electron-attachment-induced cleavage of vapor-phase SeH(SiH3) into neutral Se(SiH3) and the atomic hydrogen anion by r2SCAN-D4//ωB97X-D3(BJ) (remark: not checked against measurements) → minimum energy thermochemically required for the reaction at 0 K 2.53 eV
ionizing electron–LaCl3(AsH3) collision producing LaCl3 + AsH3⁺ + 2e in the gas phase by r2SCAN-D4//ωB97X-D3(BJ) (remark: not checked against measurements) → minimum energy thermochemically required for the reaction at 0 K 10.26 eV
the gas-phase ion-pair formation e⁻ + ScCl3(PH3) → ScCl3⁻ + PH3⁺ + e⁻ by CCSD(T)//ωB97X-D3(BJ) (remark: not checked against measurements) → minimum energy thermochemically required for the reaction at 0 K 9.03 eV
gas-phase DI channel e⁻ + CH2FCl → 2e⁻ + CH2Cl⁺ + F by CCSD(T)//ωB97X-D3(BJ) → minimum energy thermochemically required for the reaction at 0 K 13.36 eV
dissociative attachment of a free electron to InH2(OH) (gas phase, products InH(OH)⁻ and H) by B2GP-PLYP-D3(BJ)//ωB97X-D3(BJ) (remark: not checked against measurements) → minimum energy thermochemically required for the reaction at 0 K 1.14 eV
the gas-phase dissociative electron attachment e⁻ + SiH2Et2 → SiH2Et⁻ + C2H5 by ωB97M-V//ωB97X-D3(BJ) (remark: not checked against measurements) → minimum energy thermochemically required for the reaction at 0 K 2.42 eV
gas-phase dissociative electron attachment e⁻ + ZrH(NHMe)3 → Zr(NHMe)3 + H⁻ by ωB97M-V//ωB97X-D3(BJ) (remark: not checked against measurements) → minimum energy thermochemically required for the reaction at 0 K 2.46 eV
gas-phase dissociative ionization e⁻ + Te(NMe2)(OH) → Te(OH)⁺ + NMe2 + 2 e⁻ by B2GP-PLYP-D3(BJ)//ωB97X-D3(BJ) (remark: not checked against measurements) → minimum energy thermochemically required for the reaction at 0 K 10.54 eV
gas-phase dissociative electron attachment e⁻ + TiCl4(OMe2) → TiCl3(OMe2)⁻ + Cl by ωB97M-V//ωB97X-D3(BJ) (remark: not checked against measurements; far from the other functionals) → minimum energy thermochemically required for the reaction at 0 K 1.27 eV
the gas-phase ion-pair formation e⁻ + Sn(acac) → Sn⁺ + acac⁻ + e⁻, acac: acetylacetonato by ωB97M-V//ωB97X-D3(BJ) (remark: not checked against measurements) → minimum energy thermochemically required for the reaction at 0 K 7.87 eV
electron-attachment-induced cleavage of vapor-phase IrHCl into neutral IrH and the atomic chlorine anion by B2GP-PLYP-D3(BJ)//ωB97X-D3(BJ) (remark: not checked against measurements) → minimum energy thermochemically required for the reaction at 0 K -0.18 eV
gas-phase ion-pair formation e⁻ + Ru(EtCp)Et → RuEt⁺ (rearranged) + EtCp⁻ + e⁻ by r2SCAN-D4//ωB97X-D3(BJ) (remark: not checked against measurements) → minimum energy thermochemically required for the reaction at 0 K 9.29 eV